| crystal | case | functional | remark | result |
|---|---|---|---|---|
| non-crystalline Si3N4 with 4.3 surface NH2 and 4.3 surface NH per square nanometer | reaction C5H9O2* + H2 → tBuCOOH + H* at a full inhibitor layer of pivalic acid (bound by tBuCOOH + NH2* → C5H9O2* + NH3; 3.4 per nm²), surface cell area 1.16 nm² | rev-vdW-DF2//r2SCAN+rVV10 | r2SCAN+rVV10 missed its lab check on layers' densities and losses; a higher saddle may lie on the way; its edge-sharing tetrahedra may be unusually reactive; one patch of a glass that a learned potential made; the slab has a lower form | transition-state energy relative to the separated reactants 1.78 eV; maximum barrier from a local minimum on the reaction path 1.71 eV |
| hydrogen-covered silicon (001)-2×1 surface with a single subsurface carbon atom immediately under the reacting site | reaction Ge2H6(g) + H* → GeH3* + GeH4(g) (exchange with a surface group; the molecule's Ge atom gives one of its own H atoms to the leaving group, and takes the surface's) at a surface Si atom, 2.36 nm² supercell | rev-vdW-DF2//r2SCAN+rVV10 | not checked against measurements | adsorption energy before reaction (negative if bound) -0.33 eV; reaction energy ΔE, separated reactants → separated products -0.12 eV; reaction energy from separated reactants to adsorbed products, before desorption -0.27 eV; desorption energy of the volatile product 0.16 eV |
| the gas-phase dissociative electron attachment e⁻ + phenol → C6H5O (SMILES Oc1[c]cccc1) + H⁻ | - | B2GP-PLYP-D3(BJ)//ωB97X-D3(BJ) | not checked against measurements | thermochemical threshold Eth(0 K) 4.26 eV |
| O-precovered Ru(0001) (0.25 ML, hcp sites, 2×2) | surface Ru atom (bonded to O and 9 Ru, and to Cl of the adsorbate; 1.1 Å below the adsorbate-free surface's top heavy atom; one of 2 alike) beside reacted WOCl4 (split into Cl3OW (on O and Ru) and Cl (on Ru)), surface coverage 0.99 nm⁻² | r2SCAN ΔSCF on r2SCAN+rVV10 geometries | its lab check passed, but had no case like this; other products may be lower | Ru 3d5/2 core-electron binding energy (CEBE) from EF on a scale anchored to one measured line 280.10 eV; binding energy offset of the ruthenium 3d5/2 photoemission peak from the substrate's own peak 0.10 eV; initial-state Ru 3d5/2 chemical shift referenced to the substrate signal 0.19 eV; Ru 3d5/2 final-state shift vs. the substrate line -0.09 eV |
| H/Ge(111) at a coverage of one H on every top-layer Ge atom | etch step (*Ge)GeHCl2 + HF(g) → *GeH + GeHCl2F(g) (HF breaking the last Ge-Ge back bond), cell area 1.25 nm² | HSE06-D3(BJ)//r2SCAN+rVV10 with a ωB97M-V cluster correction | not checked against measurements | reactant adsorption energy (negative if bound) -0.24 eV; overall reaction energy (isolated reactants to isolated products) 0.33 eV; reaction energy from separated reactants to adsorbed products 0.00 eV; E_des of the gaseous product 0.32 eV |
| surface decomposition of CH3CHCH2* to CH3CHCH* + H* on the Si termination of NbSi2(10-12) | - | RPBE//rev-vdW-DF2 | - | ETS − EIS, with the adsorbed reactant as initial state 0.85 eV; apparent activation energy relative to the gas-phase reactant 0.62 eV |
| monoclinic gallium sesquioxide | phosphorus-on-gallium substitution, Wyckoff letter i, multiplicity 4, bonded to 4 O, mean bond length 1.85 Å | DD-RSH-CAM | a further charge may be stable | most positive stable charge state 2 e; lowest thermodynamically stable charge state 0.00 e |
| In-Ga-Zn oxide (amorphous, 3:2:1 metal atomic ratio) | In atom (bonded to 6 O; to 5 O without the defect; 3.95 Å from the defect) at interstitial H (charge -1; as a hydroxyl; nearest metals Zn at 2.6 Å, Ga at 2.6 Å, In at 2.8 Å, Ga at 2.9 Å and Zn at 3.3 Å) | DFT-r2SCAN | not checked against measurements; a learned potential made the glass; metals trap two of the electrons, and in HSE06 such forms are almost never as stable as charge +1; includes a lasting rearrangement of the glass; without the cell's charged background, about 0.2 eV higher per unit of positive charge; with the core hole its sign may differ | initial-state contribution to the In 1s binding energy shift from the average over In atoms in the defect-free film -0.08 eV; initial-state chemical shift of the In 1s XPS binding energy from the same atom's defect-free value -0.05 eV |
| the gas-phase dissociative ionization e⁻ + ZrHF3 → ZrHF2 + F⁺ + 2 e⁻ | - | r2SCAN-D4//ωB97X-D3(BJ) | not checked against measurements | thermochemical threshold Eth(0 K) 24.36 eV |
| a free-standing (011) film of 12 cation layers cut from polar orthorhombic (Pca21) ZrO2 | polar axis c, with 1 × (OH⁻ added on the positive face and H⁺ added on the negative face) per 38 Å² cell | one-shot HSE06 on r2SCAN+rVV10 orbitals and geometries | not checked against measurements; sensitive to the arrangement of H; the k-mesh can miss a band edge | electron affinity χ of the positively poled surface, referenced to the bulk conduction band minimum 2.44 eV; electron affinity E_vac − EC (bulk EC, surface with negative bound polarization charge) 1.18 eV |
| AlN(10-10) with NH2 and H coadsorbed on all surface Al and N sites, respectively (one per site) | reaction N-AlEt2* + H → N-AlEt(CH2CH2)* + H2 (hydrogen abstraction by a radical; following N-H* + AlEt3 → N-AlEt2* + C2H6; the grafted Al is bonded to one N and one NH2 of the surface), cell area 0.93 nm² | transition-state theory on HSE06-D3(BJ)//r2SCAN+rVV10 | not checked against measurements | base-10 logarithm of the forward reaction rate (s⁻¹ per vacant site) for the gaseous reactant at 1 Torr and 100 °C 4.7; base-10 logarithm of the forward reaction rate (s⁻¹ per vacant site) for the gaseous reactant at 1 Torr and 200 °C 4.9; base-10 logarithm of the forward reaction rate (s⁻¹ per vacant site) for the gaseous reactant at 1 Torr and 300 °C 5.0; base-10 logarithm of the forward reaction rate (s⁻¹ per vacant site) for the gaseous reactant at 1 Torr and 400 °C 5.1 |
| symmetrical tilt grain boundary (11-23)[1-100] in hcp zirconium | - | DFT-r2SCAN | not checked against measurements; r2SCAN puts another bulk phase lower; a lower structure may exist; may depend on the cell's size; the boundary is a wide layer | Griffith work of fracture to the crystal's plain, relaxed surfaces 3.15 J/m² |